Formula & Symmetry & Method & Result \\
\hline
tetragonal CaCo₂As₂ & I4/mmm & DFT-r2SCAN & Vzz at the Ca nucleus -1.05 ×10²¹ V/m²; EFG asymmetry parameter η at the Ca site 0.00; size of the Ca NMR quadrupolar coupling CQ 1.04 MHz; highest nuclear quadrupole resonance frequency of calcium 0.222 MHz; Vzz at the Co nucleus -2.48 ×10²¹ V/m²; EFG asymmetry parameter η at the Co site 0.00 \\
orthorhombic AuInTe₂ & Pbcn & r²SCAN+rVV10 & Vzz at the In nucleus -0.95 ×10²¹ V/m²; EFG asymmetry parameter η at the In site 0.80; size of the In NMR quadrupolar coupling CQ 17.7 MHz; highest nuclear quadrupole resonance frequency of indium 2.79 MHz; Vzz at the Te nucleus 12.9 ×10²¹ V/m²; EFG asymmetry parameter η at the Te site 0.59 \\
tetragonal VCr₃Ni₁₂ & P4/mmm & DFT-r2SCAN & Vzz at the V nucleus -0.24 ×10²¹ V/m²; EFG asymmetry parameter η at the V site 0.00; size of the V NMR quadrupolar coupling CQ 0.308 MHz; highest nuclear quadrupole resonance frequency of vanadium 0.066 MHz \\
monoclinic Sc₂Nb₃Ge₄ & P2₁/c & DFT-r2SCAN & Vzz at the Sc nucleus 1.16 ×10²¹ V/m²; EFG asymmetry parameter η at the Sc site 0.79; size of the Sc NMR quadrupolar coupling CQ 6.17 MHz; highest nuclear quadrupole resonance frequency of scandium 1.24 MHz \\